DFT results

Formula; Functional; Hole barrier from the film into the substrate [eV]; Electron barrier from the substrate into the film [eV]
P42/mnm SnO2(100) on F-43m AlAs(110); r2SCAN+rVV10 with HSE06 band edges; -2.93; -2.06
tetragonal lithium cyanamide (101)/orthorhombic dicalcium silicide (100) heterostructure; r2SCAN+rVV10 with HSE06 band edges; -2.97; 1.27